Simulation summary

SO$_{2}$⁺ + Br + 2e⁻ channel in electron ionization of gaseous SO$_{2}$Br by r2SCAN-D4//ωB97X-D3(BJ) (remark: not checked against measurements) → thermodynamic threshold energy at 0 K 12.48 eV
gas-phase dissociative electron attachment e⁻ + 1,3-C4F6 → CF2CFCCF2⁻ + F, parent molecule: hexafluoro-1,3-butadiene by B2GP-PLYP-D3(BJ)//ωB97X-D3(BJ) (remark: not checked against measurements) → thermodynamic threshold energy at 0 K 2.23 eV
gas-phase ion-pair dissociation e⁻ + CF$_{3}$CO → CF$_{2}$CO⁺ + F⁻ + e⁻, parent molecule: trifluoroacetyl radical by CCSD(T)//ωB97X-D3(BJ) (remark: not checked against measurements) → thermodynamic threshold energy at 0 K 9.93 eV
gas-phase dissociative electron attachment e⁻ + MoCl(OEt) → MoCl⁻ + OEt by CCSD(T)//ωB97X-D3(BJ) (remark: not checked against measurements; a ground state's spin is unsure; a structure keeps a stray imaginary mode) → thermodynamic threshold energy at 0 K 2.46 eV
gas-phase dissociative electron attachment e⁻ + VMe2 → VMe⁻ + CH3 by PBE0-D3(BJ)//ωB97X-D3(BJ) (remark: not checked against measurements) → thermodynamic threshold energy at 0 K 1.87 eV
gas-phase dissociative electron attachment e⁻ + InCpMe → InCp + CH3⁻ by r2SCAN-D4//ωB97X-D3(BJ) (remark: not checked against measurements) → thermodynamic threshold energy at 0 K 0.31 eV
gas-phase dissociative ionization e⁻ + Hacac → CH3C(CH)OH + CH3CO⁺ + 2 e⁻, parent molecule: acetylacetone (enol) by CCSD(T)//ωB97X-D3(BJ) → thermodynamic threshold energy at 0 K 11.61 eV
fragmentation of an isolated SnF$_{4}$(OH$_{2}$) molecule into SnF$_{4}$⁻ and H$_{2}$O upon electron attachment by ωB97M-V//ωB97X-D3(BJ) (remark: not checked against measurements) → thermodynamic threshold energy at 0 K -1.76 eV